According to DFT (PBEsol), the (010) surface of MgCdS2 (Pmmn) (15.9 Å film) has an EA of 4.04 eV.
According to MS-PBEl, a nanosheet of WMoS4 (No. 7) (2 layers) has an EA of 3.91 eV.